Simulation summary

SnPd₂Ti₂ (No. 166), (101̄1) slab, 3.7 Å film / HSE / density of states within about 0.2 eV of the Fermi level 0.461 states/eV per atom / spin polarisation near the Fermi level -8.74 % / largest spin moment on one atom 0.919 μB